In experiments on CsCl (Pm-3m), the refractive index is 1.712 (cubic, single crystal, at 300 nm, 298 K). According to revPBE, alpha-CsCl (Pm-3m) (remark: of the electrons alone, at long wavelengths) has a refractive index n of 1.59 and a birefringence Δn of 0.000.
Measurements on GaAs (F-43m) find a refractive index of 3.3 (298 K). At the revPBE+D3 level, GaAs (remark: of the electrons alone, at long wavelengths) shows a refractive index n of 3.63 and a birefringence Δn of 0.000.